Calculated properties

Q: What does LDA give for ordered Hg0.75Mg0.125Zn0.125S0.75Se0.25 [Cm] (remark: doubtful: it includes the strain energy of another functional's geometry)?
A: The enthalpy of mixing ΔH_mix from the Pm end members Hg3ZnS3Se and Hg3MgS3Se is 0.549 meV per atom.